First-principles data

[r2SCAN+U, at the ground state's structure] KBF4 (P21/m, #11): estimated depth of the Eu²⁺ 5d level below the conduction band minimum = 1.32 eV